Simulation summary

At the PBEsol level, substitutional magnesium on the tin site in cassiterite (tin dioxide) (q = -1, spin S = 1/2) shows a distance from Mg to O (the 2 nearest O) of 2.07 Å and a distance from Mg to O (the 3rd to 6th nearest O) of 2.08 Å.